Calculated properties

formula  case  functional  remark  result
single gas-phase pair of neutral Os and Ir atoms  lowest electronic state found, head-on collision, by centre-of-mass energy  scalar-relativistic PBE0  not checked against measurements  distance of closest approach (at 300 eV) 0.999 Å; distance of closest approach (at 1000 eV) 0.771 Å; distance of closest approach (at 3000 eV) 0.585 Å
single gas-phase pair of neutral Hf and Hg atoms  lowest electronic state found, head-on collision, by centre-of-mass energy  scalar-relativistic CCSD(T)  not checked against measurements; lacks spin-orbit coupling, which matters here  distance of closest approach (at 1 eV) 2.338 Å; distance of closest approach (at 3 eV) 2.126 Å; distance of closest approach (at 10 eV) 1.841 Å; distance of closest approach (at 30 eV) 1.559 Å; distance of closest approach (at 100 eV) 1.258 Å; distance of closest approach (at 300 eV) 1.010 Å